DFT results

bare NiSi (010) substrate (Pnma axes, b < a, c), surface Ni atom (bonded to 5 Si, and to C and Al of the adsorbate; 0.2 Å above the adsorbate-free surface's top heavy atom) beside intact adsorbed AlMe3, areal coverage of 0.89 per square nanometer | r2SCAN ΔSCF on r2SCAN+rVV10 geometries (remark: its lab check passed, but had no case like this; the thin slab distorts; the surface is metastable, as it has a lower form; its calibration, in a metal, may not carry over; at best metastable, as a reacted form is lower) | core-level Ni 2p3/2 binding energy (from the Fermi level, calibrated to one measured line): 853.00 eV
bare NiAl(110), surface Ni atom (bonded to 6 Al and 4 Ni, and to C of the adsorbate; 0.1 Å below the adsorbate-free surface's top heavy atom) beside intact adsorbed COS, coverage 1.08 per nm² | RPBE ΔSCF on r2SCAN+rVV10 geometries (remark: its lab check passed, but had no case like this; at best metastable, as a reacted form is lower) | core-level Ni 2p3/2 binding energy (from the Fermi level, calibrated to one measured line): 853.04 eV | core-level Ni 2p3/2 binding-energy shift (relative to the substrate's own line): 0.17 eV